| Formula | Symmetry | Case | Functional | Result |
|---|---|---|---|---|
| rhombohedral ordered In₀.₅Ga₀.₅P | R3m | in the InGaAs₂ lattice | PET-OMat-S (machine-learned potential) | frequency of the lowest Γ-point optical mode (negative values denote imaginary frequencies) 50.99 cm^-1 |
| cubic LuNbAl₄ | F-43m | - | rev-vdW-DF2 | frequency of the lowest Γ-point optical mode (negative values denote imaginary frequencies) 124.4 cm^-1 |
| CaLiZrIn | F-43m | - | SevenNet-l3i5 (machine-learned potential) | frequency of the lowest Γ-point optical mode (negative values denote imaginary frequencies) 96.00 cm^-1 |
| scheelite LuNbO₄ | - | - | DFT-PBEsol | frequency of the lowest Γ-point optical mode (negative values denote imaginary frequencies) 99.85 cm^-1; one-third of the trace of the high-frequency dielectric tensor 5.043; polarization-averaged long-wavelength refractive index 2.246; double refraction (ne − no) -0.079 |
| Pt3Al | Pm-3m | - | DFT-PBEsol | frequency of the lowest Γ-point optical mode (negative values denote imaginary frequencies) 103.4 cm^-1 |
| rhombohedral Ti₂GaN | R-3m | strained +0.75% in shear between [1-100] and [0001] | hybrid DFT (HSE06) | frequency of the lowest Γ-point optical mode (negative values denote imaginary frequencies) 130.5 cm^-1 |
| rhombohedral In₂GaAl₂P₅ | R3m | external pressure of 1 GPa | PET-OMat-S (machine-learned potential) | frequency of the lowest Γ-point optical mode (negative values denote imaginary frequencies) 44.04 cm^-1 |
| triclinic Ag₂HgSnS₂TeSe | P1 | - | DFT-PBEsol | frequency of the lowest Γ-point optical mode (negative values denote imaginary frequencies) 22.97 cm^-1 |
| In3AlAs2Sb2 | Pmm2 | +2% uniaxial strain along [010] | PET-OMAD-S (machine-learned potential) | frequency of the lowest Γ-point optical mode (negative values denote imaginary frequencies) 36.91 cm^-1 |
| trigonal Si₁₁C | P3m1 | - | DFT (r2SCAN) | frequency of the lowest Γ-point optical mode (negative values denote imaginary frequencies) 72.61 cm^-1 |
| T′-La₄Ni₃O₈ | - | - | MACE-MPA-0 (machine-learned potential) | frequency of the lowest Γ-point optical mode (negative values denote imaginary frequencies) -73.20 cm^-1 |
| rhombohedral SrLa₂HfO₆ | R3 | - | hybrid DFT (HSE06) | frequency of the lowest Γ-point optical mode (negative values denote imaginary frequencies) 107.1 cm^-1 |